Simulation summary

amorphous InGaZnO4, Ga atom (bonded to 5 O; 2.97 Å from the defect) at interstitial H (charge -1; as a hydroxyl; nearest metals Ga at 2.4 Å, Ga at 2.6 Å, Zn at 2.9 Å, In at 2.9 Å and Zn at 3.0 Å) by HSE06 on r²SCAN geometries (remark: such values missed their lab check; a learned potential made the glass; it may ionize in a larger cell; metals trap two of the electrons, and in HSE06 such forms are almost never as stable as charge +1; includes a lasting rearrangement of the glass; the sign means little, as η is near 1) → quadrupole interaction constant C_Q of the ⁷¹Ga nucleus 17.5 MHz